## Ag3AsS4 in Pmn21, Te substituting for S (site 1 of 3), 1 in 16
r2SCAN meta-GGA results
remark: doubtful
computed widest gap in the density of states around EF: 0.711 eV

## TiCoNi6 in P4/mmm
PET-OMat-S (machine-learned potential) results
V/N: 11.3 Å³ per atom

## BaTi₂AlO₆ in Cm, neutral Ti vacancy defect (6-fold site), 30-atom simulation cell
HSE06 hybrid DFT results
total spin magnetic moment of the cell: 1 μB

## Ti₅Ta₅W₂ in C2/m, Nb atom occupying a Ta lattice site (site 1 of 3), 1/15 substitution
DFT (PBEsol) results
electronic DOS in a window of about ±0.4 eV centered on the Fermi energy: 1.361 states/eV per atom

## Y3Pt2AgIn3 in P-62m
WC results
remark: doubtful: it includes the strain energy of another functional's geometry
enthalpy of formation: -0.88 eV atom⁻¹

## Cs₂BeO₂ in C2/m, (010) surface plane, film 8.8 angstroms in thickness
HSE06 hybrid DFT results
electron affinity: 0.93 eV

## Zr₅Mo in P4/mmm, Ta atom occupying a Zr lattice site (next to 4 Mo and 9 Zr), 1/20 substitution
DFT (PBEsol) results
electronic DOS in a window of about ±0.4 eV centered on the Fermi energy: 1.429 states/eV per atom

## LaGeI in P3̄m1, neutral Ge self-interstitial, 24-atom simulation cell
r²SCAN-L results
electronic DOS in a window of about ±0.4 eV centered on the Fermi energy: 0.271 states/eV per atom

## MgIr₂In in Fm3̄m
r2SCAN meta-GGA results
enthalpy of formation: -0.32 eV atom⁻¹

## Ca₄ZnCdN₄ in Cmmm
GW (G0W0@PBE) results
computed band-gap energy: 0.96 eV

## CaMg₂S₃ in P3̄m1, (112̄0) surface plane, film 9.4 angstroms in thickness
DFT (PBEsol) results
VBM depth below vacuum: 4.69 eV

## Pb2SeTe in P4/nmm, (001) surface, 12.6 Å film
HSE06 hybrid DFT results
avg. NN distance rNN: 2.966 Å
slab thickness d between the centres of the outermost atoms: 9.515 Å
separation of the closest pair of atoms: 2.852 Å